[PET-OMat-S (machine-learned potential)] PtNi₃AuZn₃ [P4̄m2, tetragonal], -0.8% (100) biaxial strain: volume = 13 Å^3/atom
[DFT (PBE)] AgPO₃ [R3m, rhombohedral]: static relative permittivity = 11
[PET-OMat-S (machine-learned potential)] TaNBr [Cmmm, orthorhombic]: volume = 17 Å^3/atom
[rev-vdW-DF2] W₃MoSe₈ [P6̄m2, hexagonal], +0.75% uniaxial deformation along [11̄00]: E_strained − E_unstrained = 0.628 meV per atom, tension-positive uniaxial stress = 1.337 GPa